Crystal; System; Theory; Remark; 0 K dissociation energy [eV]
gas-phase dissociation Sc(vinyl)3⁻ (rearranged) → Sc(vinyl)2⁻ (rearranged) + C2H3; -; ωB97M-V//ωB97X-D3(BJ); not checked against measurements; 3.35
gas-phase dissociation Ni(CO)3(py)⁻ (in loosely held pieces) → Ni(CO)3⁻ + pyridine; py: pyridine; ωB97M-V//ωB97X-D3(BJ); "not checked against measurements; the double hybrid and the other functionals disagree"; 0.32